At the optB88-vdW level, SnGeSi5C5 [Cm] (remark: doubtful: it includes the strain energy of another functional's geometry) shows a Ge2Si5C5–Sn2Si5C5 mixing energy (Cm endmembers as reference) of -24.72 meV atom⁻¹.